First-principles data

## CoCp2 adsorbed on amorphous Si3N4 with 4.3 NH2 and 4.3 NH per nm², coverage 0.86 × 10¹⁴ cm⁻², molecular state
r²SCAN+rVV10 results
remark: one small patch, and a learned potential made the glass; the surface is metastable, as it has a lower form
min. nonbonded d(Co···H), Co in adsorbate, H in surface: 2.99 Å
largest-magnitude change in Co-C bond length on adsorption (signed): 0.078 Å
largest C-C bond length change upon adsorption: -0.037 Å

## CoCp(CO)2 adsorbed on Si(111), with one H on each top Si atom, coverage 0.87 × 10¹⁴ cm⁻², molecular state
r²SCAN+rVV10 results
min. nonbonded d(Co···H), Co in adsorbate, H in surface: 3.31 Å
largest-magnitude change in Co-C bond length on adsorption (signed): -0.037 Å
largest C-C bond length change upon adsorption: -0.037 Å